{"compound": "slab model of the tetragonal ZrO2 (100) surface (P42/nmc, free-standing, 8 cation layers)", "system": "Miller indices based on a 3.6 × 3.6 × 5.2 Å unit cell, each surface carrying 1 extra O in peroxide form per 37 Å² cell", "method": "r2SCAN+rVV10", "remark": "the same calculation in HSE06 missed its lab check; it may have no barrier to the lower form; only metastable; the k-mesh can miss a band edge", "ionisation energy (from the bulk band edge, mean of both faces) [eV]": 6.95}
{"compound": "isolated slab with 4 metal-atom layers built from bulk P21/c HfO2 in the (001) orientation", "system": "2 O per face in a 26 Å² surface unit cell, each replaced with 2 F", "method": "r2SCAN+rVV10", "remark": "the same calculation in HSE06 missed its lab check; the k-mesh can miss a band edge", "ionisation energy (from the bulk band edge, mean of both faces) [eV]": 9.50}
{"compound": "isolated slab with 5 metal-atom layers built from bulk P21/c Hf0.5Zr0.5O2 in the (-111) orientation", "system": "Hf planes alternating with Zr planes, H2O coverage: 2 per 44 Å² cell on each face", "method": "r2SCAN+rVV10", "remark": "not checked against measurements; sensitive to the arrangement of H; the k-mesh can miss a band edge", "ionisation energy (face with the higher vacuum level) [eV]": 6.59, "ionisation energy (face with the lower vacuum level) [eV]": 6.54, "electron affinity (face with the higher vacuum level) [eV]": 2.25, "electron affinity (face with the lower vacuum level) [eV]": 2.20, "computed band gap (counting any surface states) [eV]": 4.34}